SrLaSi3 (Cmcm), (100) surface, 9.0 Å film
functional: GGA-PBEsol
remark: doubtful
density of states within about 0.2 eV of the Fermi level: 0.771 states/eV per atom